Simulation summary

## amorphous InGaZnO4 (cooled at 3 K/ps), O atom (bonded to 1 In and 2 Zn; 3.83 Å from the defect) at interstitial H (charge -1; as a hydroxyl; nearest metals In at 2.5 Å, Zn at 2.6 Å, In at 2.6 Å, Ga at 2.8 Å and Zn at 2.8 Å)
HSE06 on r2SCAN geometries results
remark: such values missed their lab check; a learned potential made the glass; it may ionize in a larger cell; metals trap two of the electrons, and in HSE06 such forms are almost never as stable as charge +1
¹⁷O C_Q: 4.43 MHz